First-principles data

## Al2BRu2Sr in No. 123, 99Ru Mössbauer spectroscopy
r2SCAN results
ruthenium isomer shift referenced to metallic ruthenium: -0.27 mm/s
Ru quadrupole coupling constant: 0.60 mm/s
electric field gradient Vzz at Ru: 7.79 ×10²¹ V/m²
EFG asymmetry parameter η at the Ru site: 0.60

## Co2RuZr3 in No. 123, 99Ru Mössbauer spectroscopy
r2SCAN results
ruthenium isomer shift referenced to metallic ruthenium: 0.01 mm/s
Ru quadrupole coupling constant: -0.02 mm/s
electric field gradient Vzz at Ru: -0.21 ×10²¹ V/m²
EFG asymmetry parameter η at the Ru site: 0.00

## AlRu4Ti3 in No. 139, 99Ru Mössbauer spectroscopy
r2SCAN results
ruthenium isomer shift referenced to metallic ruthenium: -0.10 mm/s
Ru quadrupole coupling constant: 0.21 mm/s
electric field gradient Vzz at Ru: 2.71 ×10²¹ V/m²
EFG asymmetry parameter η at the Ru site: 0.20

## Y2RuSn2 in C2/m, 99Ru Mössbauer spectrum
r2SCAN results
ruthenium isomer shift referenced to metallic ruthenium: -0.35 mm/s
Ru quadrupole coupling constant: 0.46 mm/s
electric field gradient Vzz at Ru: 5.98 ×10²¹ V/m²
EFG asymmetry parameter η at the Ru site: 0.04

## TaCoRu2 in P4/mmm, 99Ru Mössbauer spectrum
r2SCAN results
ruthenium isomer shift referenced to metallic ruthenium: 0.04 mm/s

## Ga3Mg3Rh2Ru in No. 189, 99Ru Mössbauer spectroscopy
r2SCAN results
ruthenium isomer shift referenced to metallic ruthenium: -0.37 mm/s
Ru quadrupole coupling constant: -0.41 mm/s
electric field gradient Vzz at Ru: -5.35 ×10²¹ V/m²
EFG asymmetry parameter η at the Ru site: 0.00

## HfTiRu2 in P4/mmm, 99Ru Mössbauer spectrum
r2SCAN results
ruthenium isomer shift referenced to metallic ruthenium: -0.04 mm/s
Ru quadrupole coupling constant: 0.01 mm/s
electric field gradient Vzz at Ru: 0.129 ×10²¹ V/m²
EFG asymmetry parameter η at the Ru site: 0.00

## Ba2O6RhRu in No. 12, 99Ru Mössbauer spectroscopy
r2SCAN results
ruthenium isomer shift referenced to metallic ruthenium: -0.17 mm/s
Ru quadrupole coupling constant: 0.03 mm/s

## LaRuGa in C2/m, 99Ru Mössbauer spectrum
r2SCAN results
ruthenium isomer shift referenced to metallic ruthenium: -0.32 mm/s
Ru quadrupole coupling constant: 1.37 mm/s
electric field gradient Vzz at Ru: 17.7 ×10²¹ V/m²
EFG asymmetry parameter η at the Ru site: 0.56

## SrLaCoRuO6 in Pc, 99Ru Mössbauer spectrum
r2SCAN results
ruthenium isomer shift referenced to metallic ruthenium: -0.01 mm/s
Ru quadrupole coupling constant: 0.12 mm/s
electric field gradient Vzz at Ru: 1.57 ×10²¹ V/m²
EFG asymmetry parameter η at the Ru site: 0.17

## CGa2LaRu2 in No. 123, 99Ru Mössbauer spectroscopy
r2SCAN results
ruthenium isomer shift referenced to metallic ruthenium: -0.39 mm/s
Ru quadrupole coupling constant: 0.32 mm/s
electric field gradient Vzz at Ru: 4.16 ×10²¹ V/m²
EFG asymmetry parameter η at the Ru site: 0.04

## CoFe2P2Ru in No. 26, 99Ru Mössbauer spectroscopy
r2SCAN results
ruthenium isomer shift referenced to metallic ruthenium: -0.61 mm/s
Ru quadrupole coupling constant: 0.39 mm/s
electric field gradient Vzz at Ru: 5.08 ×10²¹ V/m²
EFG asymmetry parameter η at the Ru site: 0.60

## Ru3Sm2Sn5 in No. 217, 99Ru Mössbauer spectroscopy
r2SCAN results
ruthenium isomer shift referenced to metallic ruthenium: -0.55 mm/s
Ru quadrupole coupling constant: 0.50 mm/s
electric field gradient Vzz at Ru: 6.45 ×10²¹ V/m²
EFG asymmetry parameter η at the Ru site: 0.68

## La2MgRu in No. 63, 99Ru Mössbauer spectroscopy
r²SCAN+rVV10 results
ruthenium isomer shift referenced to metallic ruthenium: 0.36 mm/s
Ru quadrupole coupling constant: -0.95 mm/s
electric field gradient Vzz at Ru: -12.3 ×10²¹ V/m²
EFG asymmetry parameter η at the Ru site: 0.01

## In5La9Ru4 in No. 139, 99Ru Mössbauer spectroscopy
r2SCAN results
ruthenium isomer shift referenced to metallic ruthenium: -0.18 mm/s
Ru quadrupole coupling constant: 1.63 mm/s
electric field gradient Vzz at Ru: 21.0 ×10²¹ V/m²
EFG asymmetry parameter η at the Ru site: 0.09

## AuCRuY2 in No. 123, 99Ru Mössbauer spectroscopy
r2SCAN results
ruthenium isomer shift referenced to metallic ruthenium: 0.00 mm/s
Ru quadrupole coupling constant: -2.31 mm/s
electric field gradient Vzz at Ru: -29.8 ×10²¹ V/m²
EFG asymmetry parameter η at the Ru site: 0.00